According to PBEsol ΔSCF on r2SCAN+rVV10 geometries, a surface Ni atom (bonded to 6 Al and 4 Ni, and to W of the adsorbate; 0.2 Å below the adsorbate-free surface's top heavy atom) beside reacted WF6 (split into F5W (on Al and Ni) and F (on Al)) on bare (110) face of NiAl (areal coverage of 1.08 per square nanometer) (remark: its lab check passed, but had no case like this; other products may be lower) has a Ni 2p3/2 binding energy (referenced to the Fermi level, calibrated to one measured line) of 853.41 eV and a Ni 2p3/2 binding energy shift relative to the substrate peak of 0.54 eV.